Simulation summary

## amorphous Al2O3 with 7.2 OH per 100 Å² of surface, reaction C11H19O2* + H* → Hthd at a full inhibitor layer of 2,2,6,6-tetramethyl-3,5-heptanedione (enol) (bound by Hthd + OH* → C11H19O2* + H2O; 1.8 per nm²), simulation cell cross-section 1.11 nm²
r2SCAN+rVV10 results
remark: crowded by its periodic images; one patch of a glass that a learned potential made; the slab has a lower form
Bader net atomic charge of the reacting Al at the saddle point: 2.58 e
Bader net atomic charge of the reacting H at the saddle point: 0.63 e

## bare TiN(100), reaction AlHMe2 → AlMe2* + H* (AlHMe2 = hydridodimethylaluminium), 1.16 nm² cell
r2SCAN+rVV10 results
Bader net atomic charge of the reacting Al at the saddle point: 2.04 e
Bader net atomic charge of the reacting H at the saddle point: -0.50 e

## bare Mo(110), reaction Cl* + AlMe2* → AlMe2Cl (ligand's removal by a reducing agent's fragment; following AlMe2Cl → AlMe2* + Cl*; the grafted Al is bonded to three Mo of the surface), 1.12 nm² cell
r2SCAN+rVV10 results
Bader net atomic charge on the reacting Al atom, transition state: 1.98 e
Bader net atomic charge on the reacting C atom, transition state: -0.76 e
Bader net atomic charge on the reacting Cl atom, transition state: -0.77 e

## amorphous SiO2 with 4.1 OH per 100 Å² of surface, reaction O-H* + AlMe2(OiPr) → O-AlMe(OiPr)* + CH4 (AlMe2(OiPr) = isopropoxodimethylaluminium) at a full inhibitor layer of bis(dimethylamino)dimethylsilane (bound by SiMe2(NMe2)2 + H* → SiC4H12N* + C2H7N; 2.1 per nm²), less one molecule per cell,, simulation cell cross-section 1.45 nm²
r2SCAN+rVV10 results
remark: one patch of a glass that a learned potential made; the reference layer relaxed to a lower form; the slab has a lower form
Bader net atomic charge of the reacting Al at the saddle point: 2.49 e
Bader net atomic charge of the reacting C at the saddle point: -0.79 e

## α-AlF3(01-12) (CN = 5 site), ligand transfer F* + SiHCl(CH3)2 → Cl* + SiHF(CH3)2, which hands Cl to a top Al atom (originally bonded to 5 F), 1.92 nm^2 surface supercell
r2SCAN+rVV10 results
QTAIM charge of the reacting Al atom in the transition state: 2.64 e
QTAIM charge of the reacting F atom in the transition state: -0.91 e
QTAIM charge of the reacting Si atom in the transition state: 2.90 e
QTAIM charge of the reacting Cl atom in the transition state: -0.75 e

## NH2- and H-covered AlN(10-10), each outermost Al bearing one NH2 and each outermost N one H, reaction N-AlCl2* + H → N-AlCl* + HCl (ligand's removal by a hydrogen atom; following N-H* + AlCl3 → N-AlCl2* + HCl; the grafted Al is bonded to one N and two NH2 of the surface), periodic surface cell, 0.93 nm²
r2SCAN+rVV10 results
Bader net atomic charge on the reacting Al atom, transition state: 2.11 e
Bader net atomic charge on the reacting Cl atom, transition state: -0.49 e
Bader net atomic charge on the reacting H atom, transition state: 0.13 e

## RuAl(110) with 4.0 bromine atoms per square nanometre on the terrace, etch step *AlBr + *Br → AlBr2(g) (the Al is an adatom, and takes Br from the terrace), 1.00 nm^2 surface supercell
r2SCAN+rVV10 results
remark: other bonds change too; r2SCAN+rVV10's magnetism here may be an artefact; the saddle may be that of another motion
QTAIM charge of the reacting Al atom in the transition state: 2.06 e
QTAIM charge of the reacting Br atom in the transition state: -0.79 e